MACE-MPA-0 (machine-learned potential) predicts that WMn (Cmmm) (strained +3.38% in shear between [100] and [001]) has an E(ε) − E(0) of 5.818 meV/atom and a σ_shear of 3.961 GPa.
DFT (PBEsol) predicts that ordered Hf0.25Zr0.75O2 (Amm2) ((010) biaxial strain, ε = -1.5%) has an E(ε) − E(0) of 5.244 meV/atom and a direction-averaged in-plane stress σip (positive for tension) of -4.882 GPa.
DFT (PBE) predicts that MgCd2ZnO4 (P3m1) ((10-10) biaxial strain, ε = +1.2%) has an E(ε) − E(0) of 1.719 meV/atom and a direction-averaged in-plane stress σip (positive for tension) of 1.627 GPa.
MACE-MPA-0 (machine-learned potential) predicts that HfTiO4 (C2/m) (+1.2% biaxial strain in the (001) plane) has an E(ε) − E(0) of 2.700 meV/atom and a direction-averaged in-plane stress σip (positive for tension) of 2.753 GPa.